Formula, Space group, Theory, Cohesive energy by diffusion Monte Carlo [eV per atom]
calcite-type InBO3, R-3c, diffusion Monte Carlo on cohesion (with LDA's fixed nodes), 5.78